formula  space group  case  method  remark  computed band gap E$_g$ [eV]
orthorhombic HYO$_2$  Pmn2$_1$  -  PBE0@PBE  -  7.19
Sb2RuFeO6  Pmm2  -  AM05  doubtful  0.00
Al4C2Ge  R3m  at 2 GPa  GGA-PBE  -  0.00
NiCu2Zn  P4/mmm  +1.6% uniaxial strain along [110]  optB88-vdW  -  0.00